Calculated properties

Compound	Space group	System	experimental value	Method	Remark	Result
LiPaO3	R-3	(0001) surface	-	r2SCAN+rVV10	-	ionization energy 6.47 eV
CaPd9Hg2	I4/mmm	(116) surface	-	r2SCAN	-	surface formation energy 1.15 J m-2
tetragonal NaRhSn	P4/nmm, No. 129	-	-	r2SCAN	-	ΔEf -0.42 eV per atom
orthorhombic HfAlSi	Cmcm, No. 63	(131) surface plane	-	r2SCAN	-	work function Φ 4.02 eV
HfZr3O8	P-1	interstitial Li	-	the study of a defect (r2SCAN, against HSE06's band edges, with one trapped carrier's self-interaction removed)	-	mid-gap defect formation energy in the most favourable chemical-potential limit -0.61 eV; formation energy of interstitial Li at mid-gap, referenced to elemental Li -1.22 eV
perovskite CaNbO₃	-	-	-	r2SCAN	-	modulus of elasticity in shear 82 GPa; Young's modulus E 214 GPa
monoclinic Zr₇N₁₀	C2/m, No. 12	-	-	r2SCAN	-	calculated density 5.49 g/cc; E_compound − E_competing phases 266 meV per atom; cohesive energy of the solid 6.63 eV per atom; density of states at the Fermi level 0.21 per eV per atom
rhombohedral InSnNb₂S₄	R-3m, No. 166	-	-	r2SCAN+rVV10	-	net spin moment 0.00 μ_B/atom
cubic CsBaBiTeO₆	F-43m, No. 216	-	-	r2SCAN	-	cell volume per atom 15.8 Å³/atom
monoclinic Pt₃Ag₂Au₄	Cm, No. 8	-	-	r2SCAN	-	net spin moment 0.00 μ_B/atom
wurtzite MgSe	-	(10-10) surface plane	-	r2SCAN+rVV10	-	ionization energy 6.43 eV
Ti₂NF₂ MXene	-	-	-	r2SCAN	-	bulk elastic modulus 65 GPa
zinc-blende ZnS	F-43m, No. 216	-	electronic permittivity = 5.13 (cubic)	r2SCAN	-	ε∞ (r2SCAN) 5.43
PdAsSe	P213	(100) surface	-	r2SCAN	on (100), S next to Pd, H to As	r2SCAN H₂S(g) dissociative chemisorption barrier 0.27 eV; activation barrier Ea for H₂S(ads) dissociation calculated with the r2SCAN functional 0.54 eV; r2SCAN transition-state energy for H₂S dissociation 0.27 eV; DFT-r2SCAN energy of side-by-side H₂S dissociation products 0.12 eV
Cd2Hf5N4	P63/mmc	-	-	r2SCAN	-	cell volume per atom 14.3 Å³/atom
orthorhombic SrIrO₃	-	-	-	r2SCAN	-	cell volume per atom 12.3 Å³/atom
Ga2TeSe	R3m	-	-	r2SCAN	-	cell volume per atom 28.6 Å³/atom
Co3Ir	P21/m	-	-	r2SCAN	-	cell volume per atom 11.8 Å³/atom
orthorhombic Ru₂Ga₅Ge	Pnnm, No. 58	hydrogen interstitial (Hᵢ)	-	PBEsol	-	binding energy of an extra hydrogen atom to the host lattice -0.01 eV; volume change on inserting one H atom -0.7 Å³; total magnetic moment of the cell with one extra H atom relative to the pristine cell 0.00 Bohr magnetons
triclinic Li₈MgAl₁₀O₂₀	P-1, No. 2	ion: Cu, by: interstitial, directions: 1	-	a search for hops corrected in HSE06 (with a learned potential, which alone relaxed some or all structures)	here with no correction for the supercell's size	HSE06 migration barrier of interstitial Cu along the lowest-energy path 2.84 eV
tetragonal TaWAu	P4/nmm, No. 129	(001) surface plane	-	PBEsol	-	work function Φ 5.11 eV
NiPt2Cu	P4/mmm	-	-	r2SCAN	-	net spin moment 0.34 μ_B/atom
orthorhombic Ni₃BeSi₂	Pnma, No. 62	-	-	r2SCAN	-	ΔEf -0.39 eV per atom
orthorhombic Zr₁₂Al₃N₄	Pmm2, No. 25	helium interstitial (Heᵢ)	-	r2SCAN	-	binding energy of an extra helium atom to the host lattice -1.46 eV; volume change on inserting one He atom 4.5 Å³; total magnetic moment of the cell with one extra He atom relative to the pristine cell 0.00 Bohr magnetons